formula  case  functional  remark  result
the reaction cyclo[C(CH2CH3)CHCH(O)CHCH]* → (EtCp)* + O* on Ru(10-11)  -  harmonic transition-state theory on rev-vdW-DF2  this method missed its lab check on barriers  log10 of the forward rate constant in s⁻¹ (200 °C) 7.6; log10 of the forward rate constant in s⁻¹ (300 °C) 8.6; log10 of the forward rate constant in s⁻¹ (400 °C) 9.4; log10 of the backward rate constant in s⁻¹ (300 °C, per site at unit coverages) -2.9
reaction MoCp(CO)2(NO)* → Mo(CO)2(NO)* + (Cp)* on Mo(321) precovered with 1.8 (Cp) per nm²  cell cross-section 1.67 nm^2  harmonic transition-state theory on rev-vdW-DF2  this method missed its lab check on clean surfaces' barriers; an adsorbed state may be short-lived; the barrier may be far too high, as the path may not begin at the reactant's lowest pose; may be too fast, as any rise to the separated fragments isn't counted  log10 of the forward rate constant in s⁻¹ (200 °C) -2.1; log10 of the forward rate constant in s⁻¹ (300 °C) 0.7; log10 of the forward rate constant in s⁻¹ (400 °C) 2.6